Computed values

## InAlNSb (R3m)
r2SCAN results
near-Fermi-level density of states (DOS, window half-width ≈ 0.2 eV): 0.167 states/eV per atom
isotropically averaged Drude plasma energy: 2.846 eV
unscreened plasma energy in the basal plane: 3.136 eV
unscreened plasma frequency along c: 2.154 eV
orientationally averaged ρλ figure of merit: 39.66 10⁻¹⁶ Ω m²
resistivity–mean free path product in the basal plane: 33.15 10⁻¹⁶ Ω m²

## Zr<sub>3</sub>Al (Pm-3m), under an applied pressure of 6 GPa
PBE+SOC results
near-Fermi-level density of states (DOS, window half-width ≈ 0.2 eV): 0.678 states/eV per atom
average band velocity magnitude at E<sub>F</sub>: 3.656 10⁵ m/s

## B20 PtAl, under an applied pressure of 3 GPa
r2SCAN results
near-Fermi-level density of states (DOS, window half-width ≈ 0.2 eV): 0.152 states/eV per atom

## C15 SrIr<sub>2</sub>
PBEsol results
near-Fermi-level density of states (DOS, window half-width ≈ 0.2 eV): 1.023 states/eV per atom
G<sub>VRH</sub>: 58.38 GPa
E<sub>Hill</sub>: 156.8 GPa
elastic stiffness constant C<sub>11</sub>: 232.1 GPa
elastic stiffness constant C<sub>12</sub>: 134.2 GPa
elastic stiffness constant C<sub>44</sub>: 65.66 GPa

## CuS (P63/mmc)
PBEsol results
near-Fermi-level density of states (DOS, window half-width ≈ 0.2 eV): 0.700 states/eV per atom
average band velocity magnitude at E<sub>F</sub>: 4.706 10⁵ m/s
isotropically averaged Drude plasma energy: 5.788 eV
unscreened plasma energy in the basal plane: 4.818 eV
unscreened plasma frequency along c: 7.354 eV
orientationally averaged ρλ figure of merit: 7.755 10⁻¹⁶ Ω m²

## A15 Nb3Ga (Pm-3n)
r²SCAN+SOC results
near-Fermi-level density of states (DOS, window half-width ≈ 0.2 eV): 1.414 states/eV per atom

## TiP-type ZrAs (P63/mmc), at 16 GPa
PBEsol results
near-Fermi-level density of states (DOS, window half-width ≈ 0.2 eV): 0.254 states/eV per atom

## CsCl-type ScRu, (001) in-plane biaxial strain of +1%, no out-of-plane cell relaxation
LDA results
near-Fermi-level density of states (DOS, window half-width ≈ 0.2 eV): 0.890 states/eV per atom
average band velocity magnitude at E<sub>F</sub>: 5.345 10⁵ m/s
isotropically averaged Drude plasma energy: 7.552 eV
unscreened plasma energy in the basal plane: 7.529 eV
unscreened plasma frequency along c: 7.599 eV
orientationally averaged ρλ figure of merit: 6.238 10⁻¹⁶ Ω m²